DFT results

compound & space group & system & method & remark & ¹⁹⁵Pt isotropic hyperfine constant [MHz] \\
\hline
diamond cubic Si & No. 227 & Pt_Si–Sn_Si center, charge -1, spin 1/2, about C1 symmetry, nucleus: Pt with 3 Si at 2.31 Å and 1 Sn at 2.56 Å, part of the defect and with the most spin & r2SCAN on HSE06 geometries & transition-metal guests' couplings missed their lab check; sensitive to the k-mesh; much of the isotropic part may be the PAW potential's error; rough, as it's sensitive to the k-mesh; the orbital term is left out, and may be large; in a test radical the isotropic part was over 25% off the all-electron value & -271 \\